DFT results

HSEsol run on 2H-MoS2 in P63/mmc (remark: doubtful: the step to a band edge, which was taken from another method's bands, may not hold here) finished: calculated maximum bandgap in the neighbourhood of the Fermi energy = 1.310 eV, calculated energy gap between occupied and unoccupied states = 1.310 eV